| compound | space group | functional | remark | density of states within about 0.4 eV of the Fermi energy [states/eV per atom] |
|---|---|---|---|---|
| ZrAuIn intermetallic | P6̄m2 | v2-sregTM | doubtful: the cell's symmetry or starting geometry may have kept it from a lower structure | 0.615 |
| TaGe₂ (tantalum germanide) | P6₂22 | HSE12s | - | 0.267 |